First-principles data

| crystal | symmetry | method | result |
|---|---|---|---|
| Li24MgP4Zn7(0001) surface | P3m1 | RPBE | adsorption energy of N by RPBE -0.60 eV |
| anti-rutile dititanium nitride(211) surface | - | DFT-r2SCAN | surface energy 2.66 J/m² |
| N4Ta2Zr(130) surface | Cmcm | DFT-r2SCAN | surface energy 1.72 J/m² |
| F2N4Y5 | P-3m1 | r²SCAN+rVV10 | volume 14.2 Å³ per atom |